First-principles data

compound  symmetry  method  remark  result  lab value
Fe(110) on N-ended TaN(0001) (tungsten carbide structure)  -  r2SCAN+rVV10  -  interfacial work of separation 4.89 J/m²; interfacial work of adhesion (bounded above by 2γ of the metal) 4.89 J/m²; contact angle θ 43.8 deg; separation between the metal and substrate slabs 1.53 Å  -
Bi₂GeO₅ (100) [Cmc2₁] covered by HfB₂ (112̄0) [P6/mmm]  -  r2SCAN+rVV10 with HSE06 band edges  this method failed a lab check: a barrier's change between two metals on one substrate  electron barrier height 0.311 eV; hole barrier height 3.22 eV  -
HgCdO₂ (111̄) [C2/m] on InNbO₄ (111̄) [P2/c]  -  r2SCAN+rVV10 with HSE06 band edges  -  valence band offset E_v(HgCdO₂) − E_v(InNbO₄) 0.862 eV; conduction band offset E_c(HgCdO₂) − E_c(InNbO₄) -2.16 eV  -
chalcopyrite BeGeAs₂  -  r2SCAN+rVV10  -  incompressibility 79 GPa  -
Fm-3m PbS(111) on Fm-3m Be2C(111)  -  r2SCAN+rVV10  -  interfacial work of separation 0.319 J/m²; shortest nearest-neighbour distance across the interface 2.77 Å; interface dipole -0.0415 eV  -
CdS (110) [F4̄3m]/Bi₄Ge₃O₁₂ (110) [I4̄3d] junction  -  r2SCAN+rVV10  -  interfacial work of separation 0.492 J/m²; shortest nearest-neighbour distance across the interface 2.20 Å; interface dipole 0.368 eV  -
CaPtGa  Pnma  DFT (r2SCAN)  -  shear modulus 26 GPa; Young's modulus E 70 GPa  -
Ag (111) in contact with S-terminated Ti₂SC (0001)  -  r2SCAN+rVV10  -  interfacial work of separation 1.52 J/m²; interfacial work of adhesion (bounded above by 2γ of the metal) 1.52 J/m²; contact angle θ 76.9 deg; separation between the metal and substrate slabs 2.41 Å  -
alpha-YSF  P4/nmm  r2SCAN+rVV10  -  ρ_calc 4.83 g cm⁻³; energy above the lowest-energy combination of other phases -36 meV atom⁻¹; cohesive energy of the solid 6.17 eV/atom  density = 4.79 g/cm³ (tetragonal PbFCl type, X-ray density)
RbSmO₂ (0001) [R3̄m] on MgI₂ (0001) [P3̄m1]  -  r2SCAN+rVV10 with HSE06 band edges  4f levels left out  valence band offset E_v(RbSmO₂) − E_v(MgI₂) 3.33 eV; conduction band offset E_c(RbSmO₂) − E_c(MgI₂) 4.07 eV  -
Fm-3m La(100) on P63/mmc Ru(10-10), fit 4  -  r2SCAN+rVV10  -  interfacial work of separation 3.78 J/m²; shortest nearest-neighbour distance across the interface 2.58 Å; Φ(La) − Φ(Ru) -2.05 eV  -
Y₅Ge₃/Si (111) Schottky contact  -  DFT (r2SCAN)  -  interface energy per unit area 0.160 J/m²  -